Calculated properties

At the r2SCAN+rVV10 level, the reaction Hf(NMe2)4 → C8H23HfN4* + H* (by C-H scission; Hf(NMe2)4 = tetrakis(dimethylamido)hafnium) on clean TiSi2(001) with the C54 structure (cell footprint 1.57 nm²) (remark: this method missed its lab check on barriers; the slab has a lower form) shows a reaction barrier from the adsorbed state of 1.02 eV and a transition-state energy relative to the separated reactants of -2.46 eV.

According to transition-state theory on r2SCAN+rVV10, the reaction Mo(CO)6 → Mo(CO)5* + CO at a full inhibitor layer of benzenethiol (bound by PhSH + OH* → C6H5S* + H2O; 2.7 per nm²), less one molecule per cell, on amorphous Al2O3 with 7.2 OH per nm² (1.11 nm² cell, gas at 10 Pa) (remark: not checked against measurements; one patch of a glass that a learned potential made; the slab has a lower form; with estimated vibrations) has a log10 of the net turnover frequency in s⁻¹ at 150 °C, neglecting competing reactions of -11.0, a log10 of the net turnover frequency in s⁻¹ at 250 °C, neglecting competing reactions of -9.0 and a log10 of the net turnover frequency in s⁻¹ at 350 °C, neglecting competing reactions of -7.6.

According to DFT-PBEsol, the band of the N-C stretch of CH3 bonded to N (mixed with the C-C stretch of CH3 bonded to C; 2 modes per cell) at the reacting site after the step Si-H* + Hf(NEtMe)4 → Si-Hf(NEtMe)3* + HNEtMe on Si(100)-(2×1), with one H on each dimer atom (1.2 nm² cell) (remark: not checked against measurements; the product may have lower forms) has an IR band intensity per simulation cell (electric field along the surface normal) of 8.5 km/mol.

At the LAK on r2SCAN geometries level, an O atom (bonded to 4 Zn; 3.64 Å from the defect) at interstitial H (charge -1; as a hydroxyl; nearest metals Zn at 2.4 Å, Zn at 2.5 Å, Zn at 2.5 Å, Zn at 2.5 Å and Zn at 2.6 Å) in amorphous ternary oxide containing indium and zinc in a mole ratio of 1 to 5 (remark: such values missed their lab check; a learned potential made the glass; it may ionize in a larger cell; metals trap two of the electrons, and in HSE06 such forms are almost never as stable as charge +1) shows a C_Q(¹⁷O) of 1.40 MHz.